First-principles data

With DFT-r2SCAN, we obtain for GaMnCrV in F-43m, No. 216 an absorption of a small sphere in water (400 to 700 nm) of 10 μm²/μm³ and an absorption of a small sphere in water (700 to 1350 nm) of 3.4 μm²/μm³.